Computed values

AlLiO$_{6}$Si$_{2}$ (C222, No. 21), neutral O vacancy defect (Vac$_\text{O}$) (2-fold site), 40-atom supercell, referenced to the pure elements by r2SCAN+D3(BJ)-ATM → defect formation energy 6.2 eV
Ni$_{3}$PdSi$_{2}$Y$_{4}$ (Cm, No. 8) by r²SCAN → atomic volume 18 Å^3/atom
Ba2Zn, (110) film, about 12 Å thick by r²SCAN → vacuum work function 2.4 eV
Li$_{2}$O$_{4}$PbRb$_{2}$ (C2/m, No. 12) by MACE-MPA-0 (machine-learned potential) → atomic volume 15 Å^3/atom
LiNaO$_{2}$Zn (C2/m, No. 12) by MACE-MPA-0+D3(BJ) (machine-learned potential) (remark: doubtful: it relaxed to a cell whose proportions differ from the given one's by over 8%) → modulus of rigidity (Hill average) 31.35 GPa, Hill Young's modulus E$_{H}$ 82.69 GPa, Poisson's ratio (Hill) 0.319, polycrystalline P-wave velocity 5.736 km s⁻¹, isotropic aggregate V$_{S}$ 2.957 km s⁻¹, elastic Debye temperature θ$_{D}$ 433.1 K
Cs$_{3}$F$_{6}$Y (P-1, No. 2), O atom occupying a F lattice site (O$_\text{F}$) (site 1 of 3), sublattice concentration 1/18 by LDA → cell spin magnetic moment 1 Bohr magnetons, largest single-site spin moment (m$_{max}$) 0.927 Bohr magnetons
GaRh$_{3}$Sc$_{2}$ (P-3m1, No. 164) by PET-OMat-S (machine-learned potential) → formation energy per atom -1.0 eV atom⁻¹
NNi$_{6}$Zn$_{2}$ (111) (Fm-3m, No. 225), 4.2 Å thick film by PBEsol+DMFT → largest persistent d-electron local moment in the paramagnet 0.248 Bohr magnetons, largest instantaneous d-electron local moment 1.032 Bohr magnetons, effective mass enhancement 1.794